Computed values

formula & space group & case & method & remark & average bond length change upon relaxation from the ideal cut [%] & maximum internuclear distance across the wire [Å] \\
\hline
Si2Ta & P6222, hexagonal & isolated [2-1-10] wire in vacuum, 1.07 nm in diameter,, 30-atom Ta10Si20 repeat unit & r²SCAN & partly reconstructed from the ideal cut; magnetic here, unlike the bulk, perhaps spuriously & -1.2 & 10.6 \\